DFT results

rhombohedral Cd₄Zn₃S₅Te₂ in No. 160, at 3 GPa by r2SCAN meta-GGA -> volumetric strain -4.728 %
trigonal Na₃In₃SeS₅ in No. 157, at 1 GPa by HSE06 hybrid DFT -> volumetric strain -1.934 %
rhombohedral ordered In₀.₂Al₀.₈N in No. 166, at 4 GPa by r2SCAN meta-GGA -> volumetric strain -1.515 %
GaAlN2 in P4/nmm, at 4 GPa by r2SCAN meta-GGA -> volumetric strain -1.477 %
tetragonal zinc molybdenum oxide ZnMoO₄ in No. 88, at 8 GPa by r2SCAN meta-GGA -> volumetric strain -8.174 %
6H-ZnS in No. 186, at 4.5 GPa by r2SCAN meta-GGA -> volumetric strain -4.995 %
Pb4SSe2Te in R3m, at 6 GPa by HSE06 hybrid DFT -> volumetric strain -9.297 %
hexagonal lanthanum indium oxide LaInO₃ in No. 194, at 16 GPa by r2SCAN meta-GGA -> volumetric strain -8.876 %
rhombohedral In₃Ga₅P₂As₆ in No. 160, at 3 GPa by r2SCAN meta-GGA -> volumetric strain -3.967 %
tetragonal AuIn₃As₂Te₂ in No. 115, at 2 GPa by r2SCAN meta-GGA -> volumetric strain -3.416 %
tetragonal potassium lithium selenide KLiSe in No. 129, at 4.5 GPa by DFT (PBEsol) -> volumetric strain -12.04 %
rhombohedral sodium zirconium bismuth telluride NaZr₂BiTe₂ in No. 166, at 3 GPa by r2SCAN meta-GGA -> volumetric strain -5.375 %
trigonal TiSi₃C₄ in No. 156, at 7.5 GPa by r2SCAN meta-GGA -> volumetric strain -3.329 %
Sr2Se3 in I41md, at 2 GPa by HSE06 hybrid DFT -> volumetric strain -4.880 %
AlB2N3 in P63mc, at 4 GPa by r2SCAN meta-GGA -> volumetric strain -1.321 %
MgAs2 in I4122, at 4 GPa by r2SCAN meta-GGA -> volumetric strain -7.635 %